Compound	Case	Theory	Remark	Harmonic vibrational wavenumber ν̃ [1/cm]
a-SiO2 surface at a coverage of 4.1 OH/nm²	band of the bend of OH bonded to Si (mixed with the Si-O stretch of OH bonded to Si; one mode per cell) at the reacting site before the step O-H* + O-Hf(NEtMe)3* → (O)2Hf(NEtMe)2* + HNEtMe (earlier: Hf(NEtMe)4 binds at O-H and loses NEtMe as HNEtMe), 1.5 nm² surface cell	PBEsol	such values missed their lab check in r2SCAN+rVV10; one small patch, and a learned potential made the glass	1056